monoclinic GaInO4Zn (P2/m), Mg-O pair (Mg_Zn–O_i), Ga and Zn ordered in rows, charge +1, spin 1/2, about Cs symmetry, nucleus: In with 6 O at 2.08 to 2.24 Å, 2.23 Å from the atom with the most spin, mean of 2 alike; DFT-HSE06 (remark: the isotropic part lacks core polarization); principal ¹¹⁵In hyperfine coupling constant of smallest magnitude -25.0 MHz; indium-115 hyperfine tensor eigenvalue with the second-largest absolute value -25.3 MHz; principal ¹¹⁵In hyperfine coupling constant of largest magnitude -27.4 MHz
NH3(ads) on Co(0001), 0.85 nm² cell; RPBE//rev-vdW-DF2 (remark: not checked against measurements; at best metastable in rev-vdW-DF2); E_ads per adsorbate at 7.1 nm⁻² (average, negative = bound) 0.14 eV
short-circuited Mo(110)/Pca2_1-Hf0.5Zr0.5O2(001)/Mo(110) heterostructure, 8 cation planes thick, ordered alloy, bcc Mo strained to fit the film, abrupt single-domain model, polarization counted from cubic fluorite, with 1/2 O added for each outermost cation at its top interface, polarized away from the top interface; RPBE on r2SCAN+rVV10 geometries (remark: not checked against measurements; includes any change in the interface's reconstruction); oxidation energy of the stoichiometric interface (relative to O2 at 0 K, uncorrected) -3.48 eV per O added
atomic O adsorbed on hydroxylated monoclinic ZrO2(-111), with 2.3 terminal OH, 2.3 bridging OH and 2.3 H2O per nm², coverage 0.75 per nm²; r2SCAN+rVV10; net Bader charge of the adsorbate -0.63 e; change in vacuum level on adsorption 0.02 eV; size of the Hirshfeld-partitioned spin moment on the adsorbed species 0.00 μ_B
amorphous SiO2 bearing 4.1 OH groups per square nanometer, O atom (in a molecule with no bond to the surface; bonded to C and Si; accepting an H bond from O) of intact adsorbed (3-aminopropyl)triethoxysilane, coverage 0.69 per nm²; r2SCAN ΔSCF on r2SCAN+rVV10 geometries (remark: not checked against measurements; one small patch, and a learned potential made the glass; the surface is metastable, as it has a lower form); core-level O 1s binding-energy shift (relative to O bonded to C and Si in gaseous APTES) 0.95 eV; initial-state part of the O 1s shift (relative to O bonded to C and Si in gaseous APTES) 1.64 eV; final-state (screening) part of the O 1s shift (relative to O bonded to C and Si in gaseous APTES) -0.69 eV
W(CO)6 on fluorinated α-Al2O3(0001), bridging F density 15.3 × 10¹⁴ cm⁻², coverage 0.73 per nm², intact; r2SCAN+rVV10; surface distortion energy 0.00 eV; adsorbate deformation energy 0.00 eV; interaction term of the adsorption energy, with adsorbate and surface in their deformed geometries -0.40 eV; non-local van der Waals contribution to the adsorption energy -0.30 eV
2H-WSe2 (P63/mmc), Ru on W's site; DFT-HSE06; emission bandwidth at 300 K for electron capture by a center of charge +1 0.24 eV
aqueous reaction with reactants HF and SiH(NH2)2(SiH3) and products SiHF(NH2)2 and SiH4, undissociated molecules at 1 mol/L in pure water, no explicit solvent; PBE0-D3(BJ)/SMD//B3LYP-D4 (remark: checked against only a few measurements; the continuum hydrates HF too weakly); G(products) − G(reactants) at 25 °C -146.0 kJ/mol
amorphous HfO2 with 6.7 OH per nm², reaction [C4H10O3P]H* + Hf(MeCp)2Me(OMe) → [C4H10O3P]Hf(MeCp)2(OMe)* + CH4 (Hf(MeCp)2Me(OMe) = methoxo(methyl)bis(methylcyclopentadienyl)hafnium) at a full inhibitor layer of butylphosphonic acid (bound by BuPO3H2 + OH* → PC4H10O3* + H2O; 3.3 per nm²), 1.19 nm² cell, gas at 10 Pa; transition-state theory on r2SCAN+rVV10 (remark: not checked against measurements; one patch of a glass that a learned potential made; with estimated vibrations); Arrhenius activation energy of the reaction from the adsorbed state at 250 °C 0.93 eV; log10 of the attempt frequency for reaction from the adsorbed state in s⁻¹ at 250 °C 12.3; log10 of the forward rate constant from the adsorbed state (s⁻¹) at 250 °C 3.3; log10 of the fraction of impinging molecules that react at 250 °C -7.7
bare Cu(111), ordered monolayer of the thiol C6H6S (R-SH → RS* + ½ H2, R = phenyl), 4.55 molecules per nm², 2 per cell; rev-vdW-DF2 (remark: not checked against measurements); bare-substrate work function 5.07 eV
amorphous In-Ga-O with In:Ga = 1:1, O atom (bonded to 1 In and 2 Ga; 2.96 Å from the defect) at an O vacancy holding two H (charge +2; as one H on metal and a hydroxyl; the missing O was bonded to 1 In and 2 Ga; nearest metals Ga at 1.6 Å, In at 2.1 Å, Ga at 2.7 Å, Ga at 3.0 Å and In at 3.2 Å); LAK on r2SCAN geometries (remark: such values missed their lab check; a learned potential made the glass); ¹⁷O quadrupolar coupling constant C_Q 3.10 MHz
Mo(NH2)Cl* → MoCl* + NH2* on the Mo/N-terminated β-Mo2N(001) surface; harmonic transition-state theory on rev-vdW-DF2 (remark: this method missed its lab check on barriers; the program warned about an electronic state); log10(kf/s⁻¹) at 200 °C 1.6; log10(kf/s⁻¹) at 300 °C 3.7; log10(kf/s⁻¹) at 400 °C 5.3
amorphous In-Zn-O with In:Zn = 1:2, Zn atom (bonded to 4 O at 1.93 to 2.04 Å), defect-free, quenched sample 1; HSE06 on r2SCAN geometries (remark: such values missed their lab check; a learned potential made the glass); ⁶⁷Zn quadrupolar coupling constant C_Q 32.4 MHz
diamond cubic Si (Fd-3m), S-Cl pair (S_Si–Cl_i), charge +1, atom: S with 6 Si at 2.30 to 2.96 Å and 1 Cl at 2.63 Å, part of the defect; HSE06 ΔSCF on r2SCAN geometries (remark: such values missed their lab check, which had only other elements; one k-point can split like atoms by about 0.3 eV; less sure, as charge may have moved towards the hole); ΔEB(S 2p) relative to S_Si (q = 0) 0.12 eV
gaseous SiEt, name: ethylsilicon; r2SCAN-D4//ωB97X-D3(BJ) (remark: this method's mean absolute error is over its lab check's limit); adiabatic EA 1.07 eV
single-layer SnSe with the SnS-type structure, at +4% biaxial strain, relaxed from a polar start; PBEsol with spin-orbit coupling (remark: not checked against measurements); valence band maximum relative to the vacuum above (at 0.80 of the way from Γ to X) -4.715 eV; conduction band minimum relative to the vacuum above (at 0.80 of the way from Γ to X) -3.729 eV
orthorhombic NiSi (Pnma), MnP-type structure, axes b < a < c, in tension along [001], other stresses relaxed; DFT-r2SCAN; transverse strain ε_[100] under an applied tensile strain of 14% 1.2 %; transverse strain ε_[100] under an applied tensile strain of 15% 0.6 %; transverse strain ε_[100] under an applied tensile strain of 15.3% 0.3 %; transverse strain ε_[100] under an applied tensile strain of 15.6% 0.1 %; transverse strain ε_[100] under an applied tensile strain of 16.2% -0.8 %; transverse strain ε_[100] under an applied tensile strain of 17.5% -6.7 %
gas-phase conversion of IrH(CO)4 to Ir(NH2NH)(CO)4 via protonolysis by N2H4 with release of H2; r2SCAN-D4//ωB97X-D3(BJ) (remark: the same calculation in ωB97M-V missed its lab check on transition metals' reaction enthalpies; a species has a lower, rearranged form); molar reaction enthalpy ΔrH at T = 298 K 92.3 kJ/mol
wurtzite GaN, Ga-site vacancy, charge -1, spin 1, about Cs symmetry, nucleus: Ga with 4 N at 1.92 to 1.95 Å, 1.92 Å from the atom with the most spin, mean of 4 alike; DD-PBE0 on HSE06 geometries (remark: the isotropic part lacks core polarization); ⁶⁹Ga isotropic hyperfine coupling -48.4 MHz; axial hyperfine coupling constant b of ⁶⁹Ga (with A∥ = a + 2b) 0.42 MHz
R-type BN homobilayer with Ab Bc stacking, sites lettered from the bottom, anions in capitals; rev-vdW-DF2 (remark: not checked against measurements; sensitive to the choice of valence shells); vdW gap d_vdW (atomic plane to atomic plane) 3.284 angstrom
the gas-phase reaction Sn(tBu)(NMe2)3 + NH3 → Sn(tBu)(NH2)(NMe2)2 + HNMe2; transition-state theory on ωB97M-V//PBE0-D3(BJ) (remark: not checked against measurements; the barrier from the reactants' complex may be much higher); common logarithm of the pseudo-unimolecular rate constant in s⁻¹ at 200 °C with the co-reactant at 100 Pa -3.4; common logarithm of the pseudo-unimolecular rate constant in s⁻¹ at 300 °C with the co-reactant at 100 Pa -2.4; common logarithm of the pseudo-unimolecular rate constant in s⁻¹ at 400 °C with the co-reactant at 100 Pa -1.7
hydrogenated amorphous carbon (a-C:H) with 36% H (modelled as C96H54), reaction C=C + HF → C(F)-CH of one molecule with one C=C bond, at one 1.37 Å bond picked for a low product, with the attacked C bonded to 1 H and 2 C, and the double bond's other C to 3 C at angles of 108° and 127° to the bond; PBE0-D3(BJ) on r2SCAN+rVV10 geometries (remark: barely checked against measurements; the glass is a bond-switching model; probably about 0.2 eV too low, to judge by coupled cluster on molecules); energy of the activated complex relative to the free gas and the bare glass 2.35 eV; energy barrier relative to the most stable pre-reaction complex at the bond 2.67 eV
reaction GaCl2(NH3)(g) + e⁻ → GaCl2⁻(g) + NH3(g); CCSD(T)//ωB97X-D3(BJ) (remark: not checked against measurements); thermochemical onset at 0 K -2.16 eV
zinc-blende GaAs (F-43m), Au on Ga's site, charge -2, no free-carrier scattering, 1e20 defects/cm³; PBEsol (partly with r2SCAN force constants) + T-matrix and Boltzmann transport (remark: the same calculation in r2SCAN missed its lab check on dopants that give free carriers; the defect's scattering is probably a little low; from a small supercell, whose images affect the defect strongly); lattice thermal conductivity at 300 K with defect scattering from force-constant changes only 23.6 W/(m·K)
GaN (P63mc) with Se on 2.08% of the N sites (9.2×10²⁰ cm⁻³), periodic array of neutral dopants, at the undoped r2SCAN lattice, no spin-orbit coupling; DFT-r2SCAN (remark: not checked against measurements); electron Fermi energy (EF − Ec) with the donors replaced by host atoms and their electrons compensated by jellium 1.177 eV
solid Sn(hmds)(C7H11N2) (C7H11N2 has SMILES CN(C)Cc1ccc[n-]1), molecular crystal, space group P21/c, 4 formula units per primitive cell; rev-vdW-DF2 (remark: this method missed its lab check on differences between like compounds; this functional's sublimation energies depend on the pseudopotentials); sublimation energy excluding zero-point and thermal contributions 123.7 kJ/mol; approximate solid-to-gas enthalpy change at 298 K (static energy change − 2RT) 118.8 kJ/mol; intermolecular cohesive energy (molecules fixed in their crystal conformation) 130.0 kJ/mol; ΔE_relax (isolated molecule, crystal geometry → optimized geometry) -6.3 kJ/mol
reactant complex (RC) of HfI4(g) + cyclo[OSiH2OSiH2OSiH2OSiH2](g) → Hf(OSiH2OSiH2OSiH2OSiH2I)I3(g), singlet; second reactant: a molecular model of a siloxane ring of four Si; surface modeled: silica; PW6B95-D3(BJ)//ωB97X-D3(BJ) (remark: not checked against measurements); enthalpy relative to the separated reactants at 298 K -48.9 kJ/mol
hexagonal Ge2Ni3Sr (P63/mmc); r2SCAN + SOC + Boltzmann transport (remark: the same calculation in r2SCAN missed its lab check); electrical resistivity due to phonon scattering at 295 K, current along a 8.57 uOhm cm; electron-phonon resistivity at 295 K along [001] 226 uOhm cm; direction-averaged phonon-limited resistivity at 295 K 12.6 uOhm cm
H-covered Si(111), reaction H* + H* → H2(g) (recombinative desorption) at two neighbouring top atoms (Ge-H and Ge-H), 1.15 nm² cell; RPBE//r2SCAN+rVV10 (remark: not checked against measurements); reaction energy to the separated products 1.49 eV; surface reaction energy excluding product desorption 1.53 eV; desorption energy of the gaseous product -0.04 eV
the reaction CH2CN* → CHCN* + H* on N/Ti-terminated TiN(100); harmonic transition-state theory on optB88-vdW//rev-vdW-DF2 (remark: the same calculation in rev-vdW-DF2 missed its lab check on barriers); log10(kf/s⁻¹) at 200 °C -5.6; log10(kf/s⁻¹) at 300 °C -2.4; log10(kf/s⁻¹) at 400 °C -0.2; base-10 logarithm of the per-site reverse rate constant in s⁻¹ at 300 °C and unit coverages 6.7
amorphous In-Zn-O with In:Zn = 1:3, O atom (bonded to 1 In and 3 Zn; to 2 In and 2 Zn without the defect; 2.42 Å from the defect) at an O vacancy (charge 0; the missing O was bonded to 1 In and 3 Zn; nearest metals In at 1.7 Å, Zn at 1.8 Å, Zn at 1.9 Å, Zn at 2.3 Å and Zn at 3.4 Å); DFT-r2SCAN (remark: such values missed their lab check; a learned potential made the glass); ¹⁷O quadrupolar coupling constant C_Q -1.16 MHz; quadrupolar asymmetry 0.67
SiCl4 adsorbed on the Mo(321) surface; r2SCAN+rVV10//rev-vdW-DF2 (remark: the same calculation in rev-vdW-DF2 missed its lab check on binding energies; some starts fell apart, so it may be short-lived); G_ads (harmonic), 10 Pa, 200 °C 0.27 eV; G_ads (harmonic), 10 Pa, 300 °C 0.50 eV; G_ads (harmonic), 10 Pa, 400 °C 0.72 eV